First-principles data

Crystal; Space group; System; Method; Calculated band gap Eg [eV]
Zn2Hg4S3Te3; P3m1; at 6 GPa; B3LYP; 0.6
C4H6N2O4; P-1; at 2 GPa; HSE06+D3(BJ); 4.5
WGe2; I4/mmm; +3.6% biaxial strain parallel to (001); MS0; 0.0
BiSb5Se6Te3; P3m1; -; HSE06+D3; 0.9